DFT results

According to HSE06 on r2SCAN geometries, undissociated screw dislocation with interstitial Ca at its core, in Si (Fd$\bar{3}$m) (Burgers vector 1/2⟨110⟩, line along ⟨110⟩, core structure: glide set, reconstructed with a double period, one defect per 15.4 Å of line) (remark: the same calculation in r2SCAN missed its lab check) has a binding energy to the dislocation (positive = attractive) at a Fermi level 0.22 eV above the VBM of 2.04 eV and a binding energy to the dislocation (positive = attractive) at a Fermi level 0.95 eV above the VBM of 2.47 eV.
According to r2SCAN, zinc interstitial at the Ga-core Lomer edge dislocation in GaAs (F$\bar{4}$3m) (Burgers vector 1/2⟨110⟩, line along ⟨110⟩, glide plane (001), core structure: 5/7 ring, one defect per 16.0 Å of line) (remark: this method missed its lab check in Si; may be much too strong, as the cell's other dislocations add to the shear; includes the potential of a charged line, which depends on the cell; the crystal between the cell's cores is strongly sheared) has a binding energy to the dislocation (positive = attractive) at a Fermi level 0.24 eV above the VBM of 1.42 eV and a binding energy to the dislocation (positive = attractive) at a Fermi level 0.37 eV above the VBM of 1.42 eV.
According to HSE06 on r2SCAN geometries, B dopant on the Si sublattice at the C-core Lomer dislocation (pure edge) in SiC (F$\bar{4}$3m) (Burgers vector 1/2⟨110⟩, line along ⟨110⟩, glide plane (001), core structure: 5/7 ring, one defect per 12.3 Å of line) (remark: the same calculation in r2SCAN missed its lab check in Si; the crystal between the cell's cores is strongly sheared) has a binding energy to the dislocation (positive = attractive) at a Fermi level 0.34 eV above the VBM of 2.40 eV and a binding energy to the dislocation (positive = attractive) at a Fermi level 2.18 eV above the VBM of 1.03 eV.
At the r2SCAN level, substitutional N on the Ge site at the 90° Shockley partial dislocation in Ge (Fd$\bar{3}$m) (Burgers vector 1/6⟨112⟩, line along ⟨110⟩, glide plane (111), core structure: glide set, with the double-period reconstruction, one defect per 16.1 Å of line) (remark: this method missed its lab check in Si) shows a defect–dislocation interaction energy at defect charge q = -1, with attraction counted as positive of 1.28 eV, a defect–dislocation interaction energy at defect charge q = +1, with attraction counted as positive of 1.02 eV and a defect–dislocation interaction energy at defect charge q = 0, with attraction counted as positive of 1.03 eV.
At the r2SCAN level, H interstitial at the P core of the perfect 60° dislocation in InP (F$\bar{4}$3m) (Burgers vector 1/2⟨110⟩, line along ⟨110⟩, glide plane (111), core structure: glide set, with a 5/7 ring and a single period, one defect per 16.7 Å of line) (remark: this method missed its lab check in Si; includes the potential of a charged line, which depends on the cell) shows a defect–dislocation interaction energy at defect charge q = +1, with attraction counted as positive of 1.48 eV.
According to HSE06 on r2SCAN geometries, Cd_Ga at a c-type screw threading dislocation in GaN (P6$_3$mc) ([0001] Burgers vector, [0001] line, energetically preferred core among those found, defect–defect distance along the line 10.4 Å) (remark: the same calculation in r2SCAN missed its lab check in Si) has a binding energy to the dislocation (positive = attractive) for a mid-gap Fermi level, charge state 0 at the core and -1 in the bulk of 1.36 eV, a defect–dislocation interaction energy at defect charge q = +1, with attraction counted as positive of 4.16 eV, a defect–dislocation interaction energy at defect charge q = 0, with attraction counted as positive of 2.56 eV and a defect–dislocation interaction energy at defect charge q = -1, with attraction counted as positive of 1.30 eV.
According to HSE06 on r2SCAN geometries, Ti_Al at an a-type edge threading dislocation in AlN (P6$_3$mc) (Burgers vector 1/3⟨11-20⟩, line along [0001], glide plane (1-100), core structure: 4 ring, one defect per 10.0 Å of line) (remark: the same calculation in r2SCAN missed its lab check in Si; the clean core has a lower form, which was corrected for) has a binding energy to the dislocation (positive = attractive) for a mid-gap Fermi level, charge state 0 at the core and +1 in the bulk of 1.26 eV, a defect–dislocation interaction energy at defect charge q = +1, with attraction counted as positive of 0.96 eV and a defect–dislocation interaction energy at defect charge q = 0, with attraction counted as positive of 2.00 eV.
At the dielectric-dependent r2SCAN hybrid on r2SCAN geometries level, Cu_i at the 90° Al-core Shockley partial in AlAs (F$\bar{4}$3m) (Burgers vector 1/6⟨112⟩, line along ⟨110⟩, glide plane (111), core structure: glide set, with the double-period reconstruction, one defect per 16.1 Å of line) (remark: the same calculation in r2SCAN missed its lab check in Si; includes the potential of a charged line, which depends on the cell) shows a defect–dislocation interaction energy at defect charge q = +1, with attraction counted as positive of 1.02 eV.